Computed values

* F interstitial in amorphous In-Zn-O (In:Zn = 1:3), at a site where it rests at charge -1 as a fluoride ion, with F bonded to Zn at 2.02 Å, In at 2.19 Å, Fermi level at the conduction band minimum, against ½F2: DFT (r2SCAN) (remark: a learned potential made the glass; not checked against measurements; one site in one model) formation energy (charge -1) -2.86 eV
* one F atom replacing one O atom in amorphous In-Zn oxide (In:Zn atomic ratio 1:5), at an O site originally bonded to Zn at 1.98 Å, Zn at 2.01 Å, In at 2.16 Å, In at 2.23 Å, Fermi level at the conduction band minimum, against ½F2 and ½O2: HSE06 (relaxed in HSE06) (remark: a learned potential made the glass; not checked against measurements; one site in one model) formation energy (charge +1) -1.01 eV
* Ti2AlN (space group P63/mmc), neutral missing Al atom: optB86b-vdW on r2SCAN geometries (remark: not checked against measurements) formation energy (against bulk Al) 3.13 eV
* CH3N(C)CHCN(CH2)CH3 adsorbed on Co(0001): RPBE//rev-vdW-DF2 (remark: the same calculation in rev-vdW-DF2 missed its lab check) formation energy (against CH4(g), NH3(g) and H2(g)) 9.84 eV
* PH adsorbed on Si-terminated PtSi(011) (axes b < a < c): optB88-vdW//rev-vdW-DF2 (remark: the same calculation in rev-vdW-DF2 missed its lab check) formation energy (against PH3(g) and H2(g)) -0.57 eV
* one Cl atom replacing one O atom in amorphous Ga-Zn oxide (Ga:Zn atomic ratio 1:5), at an O site originally bonded to Zn at 1.96 Å, Zn at 2.00 Å, Zn at 2.02 Å, Zn at 2.03 Å, Fermi level at the conduction band minimum, against ½Cl2 and ½O2: HSE06 (relaxed in HSE06) (remark: a learned potential made the glass; not checked against measurements; one site in one model; the ion has left its site, so it's more like an interstitial near a neutral vacancy) formation energy (charge -1) 3.33 eV
* hydrogen-occupied oxygen vacancy (one H) in a-In-Ga-Zn-O, metal atomic ratio In:Ga:Zn = 2:1:3, mean over sites, Fermi level at the conduction band minimum, against ½O2 and ½H2: HSE06 (relaxed in HSE06) (remark: a learned potential made the glass; not checked against measurements; some of its traps are shallow in r2SCAN, and may ionise in a larger cell) formation energy (charge -1) 4.45 eV
* CHCCH adsorbed on N/Ti-terminated TiN(100): RPBE//rev-vdW-DF2 (remark: the same calculation in rev-vdW-DF2 missed its lab check) formation energy (against CH4(g) and H2(g)) 5.96 eV
* CH adspecies on the Si termination of CoSi2(111): optB88-vdW//rev-vdW-DF2 (remark: the same calculation in rev-vdW-DF2 missed its lab check) formation energy (against CH4(g) and H2(g)) 1.95 eV
* CH3C(C)OH adsorbed on the Ir(111) surface: rev-vdW-DF2 (remark: this method missed its lab check) formation energy (against CH4(g), H2O(g) and H2(g)) 2.11 eV
* interstitial O in a non-crystalline In-Ga-Zn mixed oxide (In:Ga:Zn = 5:1:3 by moles of metal), at a site where it rests at charge 0 as a peroxide ion, with O bonded to Zn at 1.97 Å, In at 2.35 Å, and O bonded to In at 2.11 Å, In at 2.16 Å, Fermi level at the conduction band minimum, against ½O2: HSE06 (relaxed in HSE06) (remark: a learned potential made the glass; not checked against measurements, and a related check on crystals missed; one site in one model) formation energy (charge 0) 1.20 eV, formation energy (charge -1) 0.75 eV, formation energy (charge -2) 0.02 eV
* Ru(CH3NC(CH3)NCH2)(Me-amd) adsorbed on Al-terminated RuAl(100), Me-amd: N,N'-dimethylacetamidinate: RPBE//rev-vdW-DF2 (remark: the same calculation in rev-vdW-DF2 missed its lab check) formation energy (against Ru(s), CH4(g), NH3(g) and H2(g)) 10.54 eV
* RuF2 adsorbed on the Ru(0001) surface: rev-vdW-DF2 (remark: this method missed its lab check) formation energy (against Ru(s), HF(g) and H2(g)) 0.27 eV
* BOCH(CH2N(CH3)2)(CH3) surface species on copper (111): r2SCAN+rVV10//rev-vdW-DF2 (remark: the same calculation in rev-vdW-DF2 missed its lab check) formation energy (against BH3(g), H2O(g), CH4(g), NH3(g) and H2(g)) 2.75 eV
* one Cl atom replacing one O atom in amorphous Ga-Zn oxide (Ga:Zn atomic ratio 1:1), at an O site originally bonded to Ga at 1.84 Å, Ga at 1.89 Å, Zn at 1.91 Å, Fermi level at the conduction band minimum, against ½Cl2 and ½O2: DD-PBE0 (remark: a learned potential made the glass; not checked against measurements; one site in one model) formation energy (charge +1) 3.04 eV
* an interstitial O2 molecule in amorphous In-Ga-Zn oxide (In:Ga:Zn = 3:1:2), at a site beside a void where it rests at charge 0 as a triplet O2 molecule, with O bonded to Zn at 2.45 Å, and O bonded to no metal, Fermi level at the conduction band minimum, against O2 gas: HSE06 (relaxed in HSE06) (remark: a learned potential made the glass; not checked against measurements, and a related check on crystals missed; without dispersion; one site in one model) formation energy (charge 0) 1.21 eV, formation energy (charge -2) 0.67 eV
* CH3N(C)CH2CH2N adsorbed on Al/Ni-terminated NiAl(110): r2SCAN+rVV10//rev-vdW-DF2 (remark: the same calculation in rev-vdW-DF2 missed its lab check) formation energy (against CH4(g), NH3(g) and H2(g)) 4.96 eV
* Zn(C2H5)2F adsorbed on the W(110) surface: RPBE//rev-vdW-DF2 (remark: the same calculation in rev-vdW-DF2 missed its lab check; an adsorbate has partly split; some starts fell apart, so it may be short-lived) formation energy (against Zn(s), CH4(g), HF(g) and H2(g)) 2.54 eV
* substitutional fluorine impurity (F_O) in amorphous In-Ga-Zn-O of composition In:Ga:Zn = 1:3:2, mean over sites, Fermi level at the conduction band minimum, against ½F2 and ½O2: HSE06 (relaxed in HSE06) (remark: a learned potential made the glass; not checked against measurements; some of its traps are shallow in r2SCAN, and may ionise in a larger cell) formation energy (charge -1) 0.43 eV
* F on O's site in amorphous InGaZnO4 of low density (4.75 g/cm³), at an O site originally bonded to Zn at 1.95 Å, Zn at 2.00 Å, Zn at 2.05 Å, In at 2.06 Å, Fermi level at the conduction band minimum, against ½F2 and ½O2: DFT (r2SCAN) (remark: a learned potential made the glass; not checked against measurements; one site in one model; in a larger cell the conduction band may take its electrons) formation energy (charge -1) 0.93 eV
* one F atom replacing one O atom in amorphous In-Zn oxide (In:Zn atomic ratio 2:1), at an O site originally bonded to Zn at 1.87 Å, In at 2.04 Å, Zn at 2.05 Å, Fermi level at the conduction band minimum, against ½F2 and ½O2: HISS (remark: a learned potential made the glass; not checked against measurements; one site in one model) formation energy (charge +1) -1.24 eV
* TaCp(CO) adsorbed on Al-terminated Al3Ta(110): optB88-vdW//rev-vdW-DF2 (remark: the same calculation in rev-vdW-DF2 missed its lab check) formation energy (against Ta(s), CH4(g), H2O(g) and H2(g)) 5.53 eV
* AlClI3 adsorbed on Al-terminated γ-TiAl(110): r2SCAN+rVV10//rev-vdW-DF2 (remark: the same calculation in rev-vdW-DF2 missed its lab check; a bond is so stretched that an adsorbate may be little more than its pieces; the slab's lower magnetic state isn't used) formation energy (against Al(s), HCl(g), HI(g) and H2(g)) -5.98 eV
* CH3NCH adsorbed on the Ni(111) surface: rev-vdW-DF2 (remark: this method missed its lab check) formation energy (against CH4(g), NH3(g) and H2(g)) 1.85 eV
* Al(CH3)3F adsorbed on the Al/Ir termination of IrAl(110): optB88-vdW//rev-vdW-DF2 (remark: the same calculation in rev-vdW-DF2 missed its lab check) formation energy (against Al(s), CH4(g), HF(g) and H2(g)) -1.37 eV
* Mo(NH3)(CO)2 bound to the (001) face of β-Mo2N terminated by both molybdenum and nitrogen: optB88-vdW//rev-vdW-DF2 (remark: the same calculation in rev-vdW-DF2 missed its lab check; the surface itself rearranges) formation energy (against Mo(s), CH4(g), H2O(g), NH3(g) and H2(g)) 0.96 eV
* interstitial F in a non-crystalline In-Ga-Zn mixed oxide (In:Ga:Zn = 4:1:1 by moles of metal), mean over sites, Fermi level at the conduction band minimum, against ½F2: HSE06 (relaxed in HSE06) (remark: a learned potential made the glass; not checked against measurements) formation energy (charge -1) -2.96 eV
* V_O near the SiO2/Si(110) interface, 0.6 Å into the amorphous SiO2 from interface 2, at a site bonded to 2 Si, Fermi level at the VBM of Si, against O2 molecules: DFT (r2SCAN) (remark: one site in one model; not converged with the cell's size; not checked against measurements) formation energy (charge +2) 7.49 eV
* interstitial O in a non-crystalline In-Ga-Zn mixed oxide (In:Ga:Zn = 3:1:1 by moles of metal), at a site where it rests at charge 0 as a peroxide ion, with O bonded to Ga at 2.08 Å, In at 2.11 Å, and O bonded to In at 2.18 Å, In at 2.24 Å, In at 2.43 Å, Fermi level at the conduction band minimum, against ½O2: HSE06 (relaxed in HSE06) (remark: a learned potential made the glass; not checked against measurements, and a related check on crystals missed; one site in one model; a lower form of another sort isn't counted) formation energy (charge -1) 0.35 eV
* molecular H2 interstitial defect in amorphous InGaO (In/Ga = 3/1), mean over sites beside voids, Fermi level at the conduction band minimum, against H2 gas: HISS (remark: a learned potential made the glass; not checked against measurements) formation energy (charge 0, where H2 stays whole) 0.28 eV
* Al(C2H5)I adsorbed on Al-terminated Al3Ti(110): RPBE//rev-vdW-DF2 (remark: the same calculation in rev-vdW-DF2 missed its lab check) formation energy (against Al(s), CH4(g), HI(g) and H2(g)) -0.13 eV
* CHCHCCCH* on Co/Si-terminated CoSi(100) with Si* preadsorbed at 16.2 nm⁻², 1.17 nm² cell: rev-vdW-DF2 (remark: this method missed its lab check on clean surfaces; the surface itself rearranges; the layer rearranges into a lower form than its reference; an adsorbed state may be short-lived; the layer is metastable) formation energy (against CH4(g) and H2(g)) 6.29 eV, change in adsorption energy from the clean surface (positive if weaker) 0.08 eV